At the r²SCAN level, VP$_3$ (#44) shows a ratio of absorption cross-section to particle volume for a small sphere suspended in water at wavelengths of 400 to 700 nm of 5.6 μm²/μm³ and a ratio of absorption cross-section to particle volume for a small sphere suspended in water at wavelengths of 700 to 1350 nm of 2.4 μm²/μm³. At the r2SCAN+U+rVV10 level, Tl$_2$CdMnBr$_6$ (#148) shows an E(VB) − E(VB−1) in the spin channel of the valence-band maximum of 0.22 eV. At the r²SCAN level, Ti6GaC3 (P21/m) shows a J$_s$ of 0.039 T and a DOS spin polarization at E$_F$ of 8 %. At the r2SCAN+rVV10 level, C$_{18}$H$_{13}$NO (#15) shows an energy above hull (E$_{hull}$) of 206 meV atom⁻¹, an atomisation energy per atom of 5.37 eV per atom and a mass density of 1.41 g/cm3. At the r²SCAN level, Gd(SH)S (#11) shows a nearest-neighbour bond length d(H–S) of 1.34 angstrom and a nearest-neighbour bond length d(Gd–S) of 2.75 angstrom. According to r2SCAN+rVV10, TlCdI3 (Pnma) has a bulk-to-shear modulus ratio of 2.34, a longitudinal sound velocity of 2.35 km/s, a transverse speed of sound of 1.23 km/s, a v$_m$ of 1.37 km/s, a characteristic Debye temperature Θ of 124 K and a minimum lattice thermal conductivity of 0.25 W m-1 K-1. According to r²SCAN, Ce$_8$CN$_3$Cl$_4$ (#166) has a plasma energy ħω_p of 1.52 eV, a r.m.s. Fermi speed of 1.58 ×10⁵ m/s, a figure of merit ρ$_{0λ}$ of 41.0 ×10⁻¹⁶ Ω m², a minimum plasma frequency of 1.02 eV, a highest plasma frequency ω$_p$ in any direction of 1.72 eV and a product of resistivity and electron mean free path along the most favourable axis of 36.0 ×10⁻¹⁶ Ω m². According to r²SCAN, AcGaRuO$_6$ (#163) has a mean atoms-in-molecules (AIM) charge on Ga of 2.01 e, a mean atoms-in-molecules (AIM) charge on Ac of 2.43 e, a mean atoms-in-molecules (AIM) charge on Ru of 2.27 e and a mean atoms-in-molecules (AIM) charge on O of -1.12 e. At the r²SCAN level, GdYbAgS3 (C2/m) shows a net magnetic moment μ of 0.00 μ_B/atom. According to r2SCAN+U shifted to the HSE06 gap, CsBe$_2$MoF$_8$ (#148) has an absorption threshold for vertical transitions at α = 1 μm⁻¹ of 7.24 eV, a theoretical absorption edge offset above E$_g$ of 2.55 eV, an absorption threshold for vertical transitions at α = 10 μm⁻¹ of 7.42 eV, a direct optical absorption coefficient α at λ = 589 nm of 0.00 per μm and an ideal PCE at 0.5 μm absorber thickness (direct transitions only) of 0.0 %. According to r²SCAN, Mg3HfZr12 (P4/mmm) has a N_5d(E$_F$) of Hf in states/(eV·Hf atom) of 0.59 and a N_4d(E$_F$) of Zr in states/(eV·Zr atom) of 1.09. At the r²SCAN level, SrMg2Ir2 (I4/mmm) shows a mean atoms-in-molecules (AIM) charge on Sr of 1.39 e, a mean atoms-in-molecules (AIM) charge on Mg of 1.50 e and a mean atoms-in-molecules (AIM) charge on Ir of -2.20 e.